Crystal & Space group & Case & Functional & Remark & Work function [eV] \\
\hline
VZr2S4Te2 & - & substitutional phosphorus on the tellurium site (P(Te)) (next to 2 V and 1 Zr) in a sheet, 1 in every 6 substituted & DFT-PBEsol & doubtful & 5.32 \\
PdNb & - & (100) thin film, thickness: approx. 9 Å, indexing: ordered cell, substitution: Ta for outermost Nb & optB88-vdW & - & 4.76 \\
Zn4LaMg2 & I4/mmm & (100)-oriented surface, slab thickness = 3.5 Å & BEEF-vdW & - & 4.06 \\
Np2Pd2In & P4/mbm & (100) surface, 7.5 Å film & PBEsol+SOC & not the ground state & 3.25 \\
Hg3Eu & P6_3/mmc & (0001)-oriented surface, slab thickness = 5.0 Å & DFT-r2SCAN & not the ground state & 3.52 \\
PdRuGeSi & Pmn2_1 & (100)-oriented surface, slab thickness = 9.4 Å & HSE12 & - & 4.70 \\
AlCuCr & P4/nmm & (101)-oriented surface, slab thickness = 8.3 Å & WC & - & 4.09 \\
Sc2Se & Pnma & (100)-oriented surface, slab thickness = 10.8 Å & r²SCAN+D3(BJ)-ATM & - & 3.52 \\